Computed values

## hexagonal La2O9Re3 (P63/m, #176)
hybrid DFT (HSE06) results
net magnetization: 0.00 μB/atom

## orthorhombic AuNi2Pd3 (Pmma, #51)
DFT (r2SCAN) results
remark: the magnetic order is undecided
net magnetization: 0.00 μB/atom